Crystal & Space group & Case & Theory & Remark & Result \\
\hline
CdZn₂As₂ & I4₁/acd & (112) slab & r2SCAN & - & IP 4.54 eV \\
CaTi₃N₄ & P6₃/mmc & - & r2SCAN & - & ΔEf -1.76 eV atom⁻¹ \\
LuTe2S & Cmcm & - & r2SCAN+rVV10 & - & net spin moment 0.00 μ_B/atom \\
SiCF8 & P-43m & - & rev-vdW-DF2 & - & volume per atom 16.2 A^3/atom \\
Ti₄B₂C₂O & P3̄m1 & - & r2SCAN & - & D_calc 4.89 g/cm^3; ΔE vs. competing phases 12 meV/atom; cohesive energy of the solid 6.92 eV atom⁻¹; Fermi-level density of states 0.19 per eV per atom \\
Al₃AsS₆ & P6₃ & (112̄1) slab & r2SCAN & may be polar & surface energy per unit area 0.56 J/m^2 \\
BiScSe₃ & P2₁/m & - & r2SCAN+rVV10 & - & bulk modulus K 38 GPa \\
ordered Cs₂SnBr₁.₅Cl₄.₅ & P4mm & gap: G0W0 & the Bethe-Salpeter equation (on r2SCAN's bands, from G0W0's gap) & - & computed E_opt (lowest bright exciton, QP gap from G0W0) 4.02 eV \\
RbH & P63/mmc & temperature: 300, mass of: H, mass: 4.0 & Boltzmann equation in r2SCAN, with H's mass set to 4 & - & coherence fraction κC/(κP + κC) at 300 K from r2SCAN BTE calculations with one element's mass modified 4.14 %; relative weight of four-phonon processes in the scattering of heat-conducting phonons at 300 K after changing the mass of one atomic species (r2SCAN Boltzmann transport) 21.0 %; phonon MFP at 50% κL accumulation at 300 K from the r2SCAN BTE with the atomic mass of one element modified 13.2 nm; a-axis lattice thermal conductivity κ_lat at 300 K with mass substitution on one element (r2SCAN, phonon BTE) 2.47 W m-1 K-1; κl,b (300 K, BTE, r2SCAN, mass substitution on one element) 2.47 W m-1 K-1; r²SCAN Boltzmann transport lattice thermal conductivity κ_lat along c at 300 K with an artificial mass for one element 2.71 W m-1 K-1 \\
pyrochlore Cd₂Re₂O₇ & - & - & r2SCAN & - & ΔEf -1.55 eV atom⁻¹ \\
Ag₂BeGeTe₄ & I4̄ & temperature: 900, bands: hse06, carriers: holes, doping: 19 & AMSET without the carriers' screening of phonons (r2SCAN's bands fitted to HSE06's, with spin-orbit coupling) & - & S (AMSET, p = 10¹⁹ cm⁻³, T = 900 K) 404 uV/K \\
Sc₂SiBSe & R3m & - & PBEsol & - & bulk modulus K 122 GPa \\
Zn₂AlSbS₂ & Cmc2₁ & - & r2SCAN & - & net spin moment 0.00 μ_B/atom \\
BeGaAsTe & Pmn2₁ & - & HSE06 with spin-orbit coupling where it matters, over all directions & - & me* 0.35 mₑ \\
Ag2HgSnTe2Se2 & C2 & (001) surface & r2SCAN+rVV10 & - & surface energy per unit area 0.36 J/m^2 \\
LiYF4 & P4/nbm & - & an optimally tuned hybrid (PBE-based) & - & SR exact-exchange weight from optimal tuning 44.3 %; spatial spread of the Wannier orbital on which the hybrid functional is tuned 0.58 Å² \\
LiPdH₂ & P4/mmm & - & PBEsol & - & modulus of rigidity 50 GPa; elastic modulus (E) 132 GPa \\
CuAuAl₂Te₄ & I4̄2m & temperature: 600, bands: hse06, carriers: electrons, doping: 19 & perturbation theory (r2SCAN) & - & high-frequency dielectric constant used as input to AMSET 9.4 \\
Pt12Ga3Sb & P4/mmm & - & r2SCAN & - & bulk modulus K 232 GPa \\
Ba₂NiMoO₆ & Fm3̄m & temperature: 300 & Boltzmann equation in PET-OMat, on a structure that the potential relaxed and DFT didn't & - & direction-averaged lattice thermal conductivity at 300 K from the phonon BTE with a machine-learning interatomic potential 5.60 W m-1 K-1; highest principal lattice thermal conductivity at 300 K from the Peierls–Boltzmann equation with a machine-learned force field 5.60 W m-1 K-1; lattice thermal conductivity along the least conductive direction at 300 K (BTE, machine-learned potential) 5.60 W m-1 K-1; highest-to-lowest directional ratio of lattice thermal conductivity κl at 300 K obtained by solving the BTE with a machine learning potential (MLP) 1.00; Tr(κL)/3 of the isotope-pure crystal at 300 K from the phonon Boltzmann equation with an ML interatomic potential 5.68 W m-1 K-1; average fractional linewidth Γ/ω at T = 300 K from the phonon BTE with an ML potential 1.69 % \\
Cr₂O₄F & C2/c & - & r2SCAN & - & volume per atom 12.7 A^3/atom \\
Na₉Be₃B₁₀O₂₁(BO₃) & R3 & - & r2SCAN & - & electronic part of the relative permittivity at the r²SCAN level 2.26 \\
MnPo & F-43m & - & HSE06 & - & computed band gap 2.18 eV \\
MgP₂ & Pna2₁ & - & GW (G0W0@r2SCAN) & - & computed band gap 2.30 eV \\